First-principles data

Compound & Space group & Case & Functional & Remark & Result \\
\hline
Sc3In2N5 & I4/mmm & +1.5% biaxial strain in the (001) plane, other dimensions held & GGA-PBE & - & energy relative to the unstrained cell 6.900 meV/atom; mean in-plane stress, positive in tension 5.821 GPa \\
ZrTaSe4 & - & sheet, +0.8% biaxial strain in its plane & PET-OMat-S (machine-learned potential) & - & energy relative to the unstrained cell 1.282 meV/atom; mean in-plane stress, positive in tension 0.666 N/m \\
VSe$_{2}$ & - & two-dimensional structure, uniaxially strained by -3% along a shortest lattice vector & MACE-MPA-0 (machine-learned potential) & - & energy relative to the unstrained cell 5.466 meV/atom; uniaxial stress, positive in tension -1.821 N/m \\
Cu$_{6}$InSn & P4/mmm, tetragonal & -0.5% isotropic strain within the (001) plane & PBE+D3(BJ) & doubtful & energy relative to the unstrained cell 0.385 meV/atom \\
PbSnO$_{2}$ & - & two-dimensional structure, strained +1% along both in-plane axes & PET-MAD-S 1.6 (machine-learned potential) & - & energy relative to the unstrained cell 1.770 meV/atom; mean in-plane stress, positive in tension 0.740 N/m \\
thortveitite-type Cd$_{2}$As$_{2}$O$_{7}$ & - & uniaxially strained by -3.6% along [001], zero transverse strain & GGA-PBEsol & - & energy relative to the unstrained cell 8.274 meV/atom; uniaxial stress, positive in tension -4.994 GPa \\
ScAlO$_{3}$ & R3c, rhombohedral & +1.2% [11$\bar{2}$0] uniaxial strain & rigid-ion Morse (force field) & - & energy relative to the unstrained cell 1.382 meV/atom; uniaxial stress, positive in tension 3.683 GPa \\
Ba2LaSbO6 & R-3 & +2% biaxial strain in the (0001) plane & PET-OMat-S (machine-learned potential) & - & energy relative to the unstrained cell 7.911 meV/atom; mean in-plane stress, positive in tension 3.820 GPa \\
ZnSnCTe & I212121 & -2% biaxial strain in the (001) plane & GGA-PBE & - & energy relative to the unstrained cell 7.217 meV/atom; mean in-plane stress, positive in tension -2.613 GPa \\
GaSbSe$_{2}$Te & - & two-dimensional structure, strained +4.5% along both in-plane axes & GGA-PBEsol & - & energy relative to the unstrained cell 27.85 meV/atom; mean in-plane stress, positive in tension 3.439 N/m \\
β-SnTe & - & +1% isotropic strain within the (110) plane & revPBE & - & energy relative to the unstrained cell 1.623 meV/atom; mean in-plane stress, positive in tension 0.765 GPa \\
LiSc2Ga2 & P4/mbm & +2.4% biaxial strain in the (100) plane & GGA-PBE & - & energy relative to the unstrained cell 6.906 meV/atom; mean in-plane stress, positive in tension 2.369 GPa \\
Zn$_{2}$SSe & P3m1, trigonal & +0.75% isotropic strain within the (0001) plane & PET-MAD-S 1.6 (machine-learned potential) & - & energy relative to the unstrained cell 0.996 meV/atom; mean in-plane stress, positive in tension 0.996 GPa \\
famatinite-type Cu$_{3}$AsSe$_{4}$ & - & -1.5% [001] uniaxial strain & PET-OMat-S (machine-learned potential) & - & energy relative to the unstrained cell 0.608 meV/atom; uniaxial stress, positive in tension -0.578 GPa \\
CeTe$_{3}$ & - & two-dimensional structure, strained +1% along both in-plane axes & SevenNet-l3i5 (machine-learned potential) & - & energy relative to the unstrained cell 2.384 meV/atom; mean in-plane stress, positive in tension 1.524 N/m \\
CsCuO2 & Cmcm & +1.5% biaxial strain in the (001) plane & GGA-PBEsol & - & energy relative to the unstrained cell 1.446 meV/atom; mean in-plane stress, positive in tension 0.898 GPa \\
In$_{5}$GaN$_{6}$ & Cm, monoclinic & +1.6% [001] uniaxial strain & GFN1-xTB (tight binding) & - & energy relative to the unstrained cell 0.983 meV/atom; uniaxial stress, positive in tension 1.207 GPa \\
Cd$_{4}$Se$_{3}$S & Pm$\bar{3}$m, cubic & +1% isotropic strain within the (001) plane & PET-OMAD-S (machine-learned potential) & - & energy relative to the unstrained cell 1.898 meV/atom; mean in-plane stress, positive in tension 1.359 GPa \\
HfZr$_{3}$O$_{8}$ & P$\bar{4}$m2, tetragonal & uniaxially strained by -2.4% along [001], zero transverse strain & GGA-PBE & - & energy relative to the unstrained cell 6.166 meV/atom; uniaxial stress, positive in tension -7.321 GPa \\
α-quartz GeO$_{2}$ & P3$_{2}$21, trigonal & +2.4% isotropic strain within the (0001) plane & rigid-ion Morse (force field) & doubtful & energy relative to the unstrained cell 2.876 meV/atom; mean in-plane stress, positive in tension 1.519 GPa \\
Mg$_{3}$Zn$_{4}$O$_{7}$ & R3m, rhombohedral & -1% isotropic strain within the (11$\bar{2}$0) plane & SevenNet-l3i5 (machine-learned potential) & - & energy relative to the unstrained cell 1.631 meV/atom; mean in-plane stress, positive in tension -2.107 GPa \\
BaAg$_{2}$SnS$_{4}$ & I222, orthorhombic & +6.75% shear, axes [100] and [010] & CHGNet 0.3.0 (machine-learned potential) & - & energy relative to the unstrained cell 3.736 meV/atom; shear stress 0.638 GPa \\
Ge3SiO8 & P2 & +0.5% biaxial strain in the (001) plane & GGA-PBE & - & energy relative to the unstrained cell 0.503 meV/atom; mean in-plane stress, positive in tension 2.144 GPa \\
InAlPAs & P3m1, trigonal & -1% isotropic strain within the (0001) plane & GGA-PBEsol & - & energy relative to the unstrained cell 2.309 meV/atom; mean in-plane stress, positive in tension -1.542 GPa \\